Co substituting for Al at the Σ5 (310)[001] symmetric tilt grain boundary in NiAl with the CsCl structure, Al substitutional site, 1.3 Å off the boundary plane, 1 solute/0.78 nm²
functional: r2SCAN
remark: not checked against measurements
energy change on moving the solute from a substitutional site in bulk NiAl to the segregation site: -0.36 eV